Sr2Sb2S5 in P21/c was studied in r2SCAN+rVV10, where its elastic constant C44 equals 11.7 GPa, its elastic constant C55 equals 13.5 GPa, its elastic constant C66 equals 14.2 GPa, its elastic constant C15 equals 1.2 GPa, its elastic constant C25 equals -1.0 GPa and its elastic constant C35 equals -9.0 GPa. Within r²SCAN, Ti3RuIr2 intermetallic in P4/mmm is found to have an optical dielectric constant (real part, 633 nm) of 19 and an imaginary dielectric function ε2(633 nm) of 25. Within r²SCAN, Co2Ga intermetallic in I4/mmm is found to have an occupation n_3d per Co atom of 7.8, an occupied Co 3d band centre relative to EF of -2.76 eV, an occupation n_4s per Ga atom of 1.2, an occupied Ga 4s band centre relative to EF of -7.85 eV, an occupation n_4p per Ga atom of 2.6 and an occupied Ga 4p band centre relative to EF of -4.53 eV. Within r²SCAN, La2Pt6AlB in I4mm is found to have a La 5d partial density of states at the Fermi level per eV per La atom of 0.21, a La 4f partial density of states at the Fermi level per eV per La atom of 0.023, a Pt 5d partial density of states at the Fermi level per eV per Pt atom of 0.059, an Al 3p partial density of states at the Fermi level per eV per Al atom of 0.087 and a B 2p partial density of states at the Fermi level per eV per B atom of 0.15.